Q: What does r²SCAN give for Ir1 Rh4 V5 (space group P4/mmm)?
A: The magnetic moment per atom is 0.00 μB per atom.

Task: estimate the r²SCAN result for In1 Mn2 Pd4 Sn1 (space group R-3m).
Answer: magnetic moment per atom 1.11 μB per atom